{"formula": "Co", "sg": "P63/mmc", "case": "O migration by the interstitial mechanism, ferromagnetic, in the fastest direction, nearly isotropic, under 1 bar each of H2O and H2, as if the solution stayed dilute and no compound formed", "xc": "RPBE + harmonic transition-state theory", "remark": "this method missed its lab check on diffusivities", "log10 of the permeability in atoms/(m s) (100 °C)": -24.3, "log10 of the permeability in atoms/(m s) (400 °C)": -4.3, "log10 of the permeability in atoms/(m s) (800 °C)": 5.1}
{"formula": "elemental ruthenium", "sg": "P6_3/mmc", "case": "F(i) migration, fastest direction: [001], at 1 bar HF and 1 bar H2, dilute limit, compound formation neglected", "xc": "PBEsol + harmonic transition-state theory on rescaled r2SCAN geometries and vibrations", "remark": "not checked against measurements; reaching this path from the most stable site may cost more", "log10 of the permeability in atoms/(m s) (100 °C)": -75.0, "log10 of the permeability in atoms/(m s) (400 °C)": -33.9, "log10 of the permeability in atoms/(m s) (800 °C)": -14.7}
{"formula": "gold dialuminide", "sg": "Fm-3m", "case": "O(i) migration, at 1 bar O2, assuming a dilute solution and no compound formation", "xc": "r2SCAN+rVV10 + harmonic transition-state theory on rescaled r2SCAN geometries and vibrations", "remark": "not checked against measurements; beyond the dilute limit, so only a formal value", "log10 of the permeability in atoms/(m s) (100 °C)": 39.9, "log10 of the permeability in atoms/(m s) (400 °C)": 30.1, "log10 of the permeability in atoms/(m s) (800 °C)": 25.7}
{"formula": "Pd", "sg": "Fm-3m", "case": "N migration by the interstitial mechanism, under 1 bar of N2, as if the solution stayed dilute and no compound formed", "xc": "r2SCAN+rVV10 + harmonic transition-state theory on rescaled r2SCAN geometries and vibrations", "remark": "the same calculation in r2SCAN missed its lab check on diffusivities; run without spin, though r2SCAN would give the crystal moments", "log10 of the permeability in atoms/(m s) (100 °C)": -11.3, "log10 of the permeability in atoms/(m s) (400 °C)": 1.9, "log10 of the permeability in atoms/(m s) (800 °C)": 8.0}